Computed values

Formula	System	Functional	Remark	Harmonic vibrational frequency [1/cm]
α-cristobalite SiO<sub>2</sub>(101) slab bearing 4.9 single silanols (≡Si-OH) per square nanometer of surface	band of the O-H stretch of OH bonded to Si (one mode per cell) at the reacting site before the step O-SiMe3* + Al2Me6 → O-Al2Me5* + SiMe4 (earlier: SiMe3(NMe2) binds at O-H and loses NMe2 as HNMe2), 1.6 nm² cell	rev-vdW-DF2	such values missed their lab check in r2SCAN+rVV10	3641